| compound | system | method | remark | initial-state oxygen 1s core-electron binding energy minus its mean value in the film without defects [eV] | ΔE<sub>B</sub>(O 1s, initial state) with respect to the same site in the defect-free cell [eV] |
|---|---|---|---|---|---|
| amorphous InGaZnO4 of low density (5.53 g/cm³) | O atom (bonded to 1 In and 2 Ga; 3.82 Å from the defect) at an O vacancy holding one H (charge -1; as H on metal; the missing O was bonded to 1 Ga and 2 Zn; nearest metals Zn at 1.8 Å, Zn at 2.5 Å, Ga at 2.7 Å, Zn at 3.4 Å and Ga at 3.8 Å) | r2SCAN | not checked against measurements; a learned potential made the glass; metals trap two of the electrons, and in HSE06 such forms are almost never as stable as charge +1; without the cell's charged background, about 0.2 eV higher per unit of positive charge; with the core hole its sign may differ | 0.10 | -0.01 |